Simulation summary

WC gives K2NaSb (P63mc) a theoretical band gap of 0.33 eV. DFT-PBEsol gives a neutral sulfur monovacancy (next to 3 Cd and 1 Mg) in MgCd2ZnS4 (Pm, No. 6) (relative to the pure elements, supercell of 32 atoms) a ΔE_f of 2.33 eV. PBE+D3 gives a sheet of Ge2CO2 (I-4m2) (1 layer) a formation energy of -0.56 eV atom⁻¹. PET-MAD-S 1.6+D3(BJ) (machine-learned potential) gives a sheet of WS2 (P63/mmc) (3 layers) an energy of cleavage of 0.50 J m-2. DFT-PBEsol predicts that CdMg3O4 (Amm2, No. 38) has a formation energy of -2.24 eV atom⁻¹. PBE+D3(BJ) gives oxygen substituting for chlorine in beta-ZrNCl (1/8 substitution) a substitutional energy of 1.04 eV. PET-MAD-S 1.6 (machine-learned potential) gives W3MoSi8 (Cmmm, No. 65) a V/N of 13.3 Å³ per atom. DFT-PBEsol predicts that a neutral Ba interstitial in BaPbZr2O6 (Amm2) (30-atom cell, from the pure elements) (remark: doubtful) has a ΔE_f of 1.75 eV. WC gives Rb2OsBr6 (Fm-3m) a magnetization M of 0.22 μ_B/atom. DFT-PBEsol predicts that a (0001)-oriented surface of omega-phase Ti (thickness t = 12.1 Å) has a mean nearest-neighbour distance of 2.633 angstrom, a slab thickness d between the centres of the outermost atoms of 10.92 angstrom and a shortest interatomic contact of 2.606 angstrom. MACE-MPA-0 (machine-learned potential) gives Mn2CoNi (P4/mmm) a minimum optical phonon frequency ω_min at the Γ point (imaginary modes negative) of 177.3 1/cm. DFT-PBE predicts that alpha-quartz SiO2 (remark: doubtful: it includes the strain energy of another functional's geometry) has a formation energy of -2.80 eV atom⁻¹. Experimentally, it has a formation enthalpy of -910.94 kJ/mol, or -3.1471 eV/atom (alpha, 298 K).